Computed values

With GGA-PBEsol, we obtain for the lead mercury tin sulfide Pb2HgSnS4 (Pmm2, #25) an E_f of -0.40 eV atom⁻¹.
Calculations on intermetallic Mg8Sr3Er (P-4m2, #115) with r²SCAN yield an E_f of -0.12 eV atom⁻¹.